At the DFT-PBEsol level, Cl1 Nd1 O4 Y2 (No. 123) shows a volumetric mass density of 5.221 g/cc, a ⟨dNN⟩ of 2.347 angstrom, an a-axis lattice constant of 3.895 angstrom, a c-axis lattice parameter of 8.835 angstrom and an average of the 4 shortest interatomic distances from the Y site of 2.152 angstrom.

According to CAM-B3LYP, Fr2TeCl6 (Fm-3m) (+0.8% biaxial strain in the (110) plane) has a strong-absorption onset (α = 10 μm⁻¹) of 6.345 eV, a reflectance at 589 nm of 7.586 %, a n at 589 nm of 1.760, a k at 589 nm of 0.000, a n at 193 nm of 2.701 and a k at 193 nm of 0.291.

According to SOGGA, In2 N1 Ti6 (No. 164) (at p = 3 GPa) has a V/N of 15.4 A^3/atom.

At the PBEsol+SOC level, Co1 Ga5 U1 (No. 123) (+3% strain along [001], no Poisson relaxation) shows a density of states within about 0.2 eV of the Fermi energy of 0.929 states/eV per atom, an energy relative to the unstrained structure of 9.805 meV per atom and a uniaxial normal stress (compression negative) of 5.937 GPa.